First-principles data

Hf2ZrTiO8 (P2/m) was studied in DFT (r2SCAN), where its conduction-band effective mass equals 1.64 mₑ. Within DFT (PBE), Hf5NbN6 (P-3m1) ((0001) biaxial strain, ε = +0.5%) is found to have a theoretical electronic band gap of 0.00 eV. beta-germanium nitride was studied in PBE+D3, where its volume equals 12.7 Å^3/atom. Within PET-OMAD-S (machine-learned potential), Ge3Sn3N8 (P-6) is found to have a bulk modulus of 81 GPa. Within DFT (PBE), rock-salt ZrC (Fm-3m) is found to have a formation energy from the elements of -0.94 eV per atom. As measured, it has a formation enthalpy of -196.6 kJ/mol (B1, 298 K). Within DFT (LDA), RbKRe4As4 (C2/m) ((010) biaxial strain, ε = +1.5%) is found to have a volume of 21.7 Å^3/atom. InAlSe3 (Cm) was studied in SCAN, where its direction-averaged hole mass m_h (harmonic mean) equals 0.809 mₑ. 6R-calcium digermanide was studied in DFT (PBEsol), where its shear modulus (VRH average) equals 33.63 GPa, its aggregate Young's modulus Y (VRH) equals 83.46 GPa, its elastic stiffness coefficient c11 equals 100.7 GPa, its elastic stiffness coefficient c12 equals 34.96 GPa, its elastic stiffness coefficient c13 equals 32.85 GPa and its elastic stiffness coefficient c33 equals 82.88 GPa. HgZnSe2 (P3m1) (P3m1 ordering, 38% unlike pairs) was studied in PET-OMAD-S+D3(BJ) (machine-learned potential), where its volume equals 24.6 Å^3/atom. Within DFT (PBE), zinc silicon nitride (P-6m2) is found to have a lowest zone-center optical phonon frequency (negative if imaginary) of -477.3 cm^-1. MoV3Se8 (C2/m) was studied in DFT (r2SCAN), where its DOS within ~0.4 eV of E_F equals 0.385 states/eV per atom, its spin polarization around the Fermi energy equals 26.76 % and its largest single-site spin moment (m_max) equals 1.633 μB. Within DFT (r2SCAN), disodium hydrogen phosphate (P2_1) (uniaxially strained by +0.5% along [010]) is found to have a cell length a of 5.358 angstrom, a unit-cell parameter b of 6.849 angstrom, a lattice parameter c of 5.426 angstrom, a crystal density of 2.635 g/cm^3, an average nearest-neighbor distance of 1.589 angstrom and a min. Na–1NN distance of 2.274 angstrom. Experiment gives unstrained Na2HPO4 (nahpolite, P21/m) a density of 2.58 g/cm³. Within DFT (PBEsol), indium suboxide (Pn-3m) is found to have a DOS within ~0.2 eV of E_F of 0.509 states/eV per atom, an elastic stiffness coefficient c11 of 75.48 GPa, an elastic stiffness coefficient c12 of 47.91 GPa and an elastic stiffness coefficient c44 of -8.54 GPa. K2NaNb3S9 (P3m1) was studied in DFT (PBE), where its crystal density equals 3.086 g/cm^3, its average nearest-neighbor distance equals 2.490 angstrom, its cell length a equals 6.907 angstrom, its lattice parameter c equals 8.707 angstrom and its d_avg (S site to first-shell neighbours) equals 2.279 angstrom. Within revTPSS, cubic palladium diselenide is found to have a DOS within ~0.4 eV of E_F of 0.595 states/eV per atom. ScSb5O12 (R-3m) was studied in DFT (PBE) (remark: doubtful), where its direction-averaged hole mass m_h (harmonic mean) equals 2.801 mₑ.